Formula  Symmetry  System  Functional  Computed bandgap [eV]
YTeCl  P63mc  -  PBE0@PBE  2.96
tetragonal Ti2CoCu  P4/mmm  +2% uniaxial strain along [100]  DFT-PBEsol  0.00